First-principles data

Formula & Symmetry & Case & Theory & Remark & ¹⁷O A$_{iso}$ [MHz] & ¹⁷O anisotropic hfi parameter (A∥ − a)/2 [MHz] \\
\hline
alpha-Al2O3 & R-3c & Mg on Al's site next to Y on Al's site, charge 0, spin 1/2, about C1 symmetry, nucleus: O with 4 Al at 1.86 to 1.99 Å, 2.55 Å from the atom with the most spin & r2SCAN on HSE06 geometries & in a test radical the isotropic part was over 25% off the all-electron value & -9.20 & -10.8 \\